Within DFT-PBEsol, rhodium aluminide (RhAl) (Pm-3m, cubic) (in tension along [100], other stresses relaxed) is found to have a true stress at 1% elongation of 2.30 GPa, a true stress at 2.5% elongation of 4.31 GPa, a true stress at 5% elongation of 6.22 GPa, a true stress at 7.5% elongation of 9.00 GPa, a true stress at 10% elongation of 11.6 GPa and a true stress at 12.5% elongation of 14.2 GPa.

platinum (Pt) (Fm-3m, cubic) (in tension along [100], other stresses relaxed) was studied in DFT-PBEsol (remark: sensitive to the electronic smearing; past the first instability in r2SCAN), where its true stress at 7.5% elongation equals 11.8 GPa, its true stress at 10% elongation equals 15.4 GPa, its true stress at 12.5% elongation equals 19.3 GPa, its true stress at 15% elongation equals 23.0 GPa, its true stress at 17.5% elongation equals 26.2 GPa and its true stress at 20% elongation equals 28.4 GPa.

zirconium(III) nitride (ZrN) (Fm-3m, cubic) (in tension along [221], other stresses relaxed) was studied in DFT-r2SCAN, where its true stress at 30% elongation equals 49.5 GPa, its true stress at 32.5% elongation equals 49.3 GPa, its true stress at 35% elongation equals 48.9 GPa and its true stress at 37.5% elongation equals 48.2 GPa.

Within RPBE, an ordered alloy with Al on 1 of 16 Ru sites in elemental ruthenium (Ru) (P6_3/mmc, hexagonal) (neutral Ru15Al cell of symmetry P-6m2, in tension along [0001], other stresses relaxed) is found to have a true stress at 12.5% elongation of 30.1 GPa, a true stress at 15% elongation of 29.8 GPa and a true stress at 17.5% elongation of 28.4 GPa.

An ordered alloy with Se on 1 of 16 Mo sites in Mo (Im-3m) (neutral Mo15Se cell of symmetry Pm-3m, in tension along [100], other stresses relaxed) was studied in RPBE, where its true stress at 1% elongation equals 2.75 GPa, its true stress at 2.5% elongation equals 6.56 GPa, its true stress at 5% elongation equals 12.3 GPa, its true stress at 7.5% elongation equals 16.9 GPa, its true stress at 10% elongation equals 20.4 GPa and its true stress at 12.5% elongation equals 22.0 GPa.

FeAl (Pm-3m) (in tension along [111], other stresses relaxed) was studied in DFT-PBEsol, where its true stress at 1% elongation equals 3.59 GPa, its true stress at 2.5% elongation equals 8.39 GPa, its true stress at 5% elongation equals 15.0 GPa, its true stress at 7.5% elongation equals 20.2 GPa, its true stress at 10% elongation equals 24.0 GPa and its true stress at 12.5% elongation equals 26.8 GPa.

vanadium(IV) carbide (VC) (Fm-3m, cubic) (in tension along [100], other stresses relaxed) was studied in RPBE, where its true stress at 1% elongation equals 5.26 GPa and its true stress at 2.5% elongation equals 12.1 GPa.

vanadium(III) nitride (VN) (Fm-3m, cubic) (in tension along [110], other stresses relaxed) was studied in DFT-PBEsol (remark: in r2SCAN the structure is unstable, or nearly so, even before it's strained), where its true stress at 45% elongation equals 58.1 GPa and its true stress at 47.5% elongation equals 57.3 GPa.

hafnium(IV) carbide (HfC) (Fm-3m, cubic) (in tension along [111], other stresses relaxed) was studied in RPBE, where its true stress at 1% elongation equals 4.06 GPa, its true stress at 2.5% elongation equals 10.1 GPa, its true stress at 5% elongation equals 20.0 GPa, its true stress at 7.5% elongation equals 29.3 GPa, its true stress at 10% elongation equals 38.1 GPa and its true stress at 12.5% elongation equals 46.1 GPa.

Within DFT-PBEsol, niobium(III) nitride (NbN) (Fm-3m, cubic) (in uniaxial strain normal to (100), lateral lattice held) (remark: in r2SCAN the structure is unstable, or nearly so, even before it's strained) is found to have a true stress at 1.2% elongation of 8.11 GPa, a true stress at 3% elongation of 17.6 GPa, a true stress at 6% elongation of 28.2 GPa, a true stress at 9% elongation of 33.7 GPa, a true stress at 12% elongation of 36.2 GPa and a true stress at 15% elongation of 36.5 GPa.

Within DFT-PBEsol, Ni2Al3 (P-3m1, trigonal) (D513 structure, in tension along [0001], other stresses relaxed) is found to have a true stress at 15% elongation of 21.2 GPa, a true stress at 17.5% elongation of 22.3 GPa, a true stress at 20% elongation of 22.7 GPa, a true stress at 22.5% elongation of 22.7 GPa and a true stress at 25% elongation of 22.3 GPa.

Within DFT-PBEsol, beryllium selenide (BeSe) (F-43m, cubic) (in tension along [110], other stresses relaxed) is found to have a true stress at 15% elongation of 13.2 GPa, a true stress at 17.5% elongation of 14.2 GPa, a true stress at 20% elongation of 15.0 GPa, a true stress at 22.5% elongation of 15.5 GPa, a true stress at 25% elongation of 15.8 GPa and a true stress at 27.5% elongation of 15.8 GPa.

burnt lime (CaO) (Fm-3m, cubic) (in tension along [100], other stresses relaxed) was studied in DFT-r2SCAN (remark: past the first instability in r2SCAN), where its true stress at 10% elongation equals 11.3 GPa, its true stress at 12.5% elongation equals 12.3 GPa, its true stress at 15% elongation equals 12.8 GPa, its true stress at 17.5% elongation equals 13.0 GPa, its true stress at 20% elongation equals 12.9 GPa and its true stress at 22.5% elongation equals 12.7 GPa.

titanium trialuminide (TiAl3) (I4/mmm, tetragonal) (D022 structure, in tension along [110], other stresses relaxed) was studied in DFT-r2SCAN (remark: run without spin, though a magnetic state lies lower at the highest stress), where its true stress at 1% elongation equals 2.68 GPa, its true stress at 2.5% elongation equals 6.26 GPa, its true stress at 5% elongation equals 11.2 GPa, its true stress at 7.5% elongation equals 15.0 GPa, its true stress at 10% elongation equals 17.8 GPa and its true stress at 12.5% elongation equals 19.6 GPa.

An ordered alloy with As on 1 of 16 W sites in wolfram (W) (Im-3m, cubic) (neutral W15As cell of symmetry Pm-3m, in tension along [100], other stresses relaxed) was studied in RPBE, where its true stress at 13.6% elongation equals 21.7 GPa, its true stress at 15% elongation equals 21.4 GPa and its true stress at 17.5% elongation equals 19.6 GPa.

Within DFT-r2SCAN, an ordered alloy with Be on 1 of 16 Cu sites in copper (Cu) (Fm-3m, cubic) (neutral Cu15Be cell of symmetry Im-3m, in tension along [110], other stresses relaxed) is found to have a true stress at 1% elongation of 1.36 GPa, a true stress at 2.5% elongation of 2.99 GPa, a true stress at 5% elongation of 4.53 GPa, a true stress at 6.2% elongation of 4.72 GPa, a true stress at 7.5% elongation of 4.67 GPa and a true stress at 10% elongation of 3.11 GPa.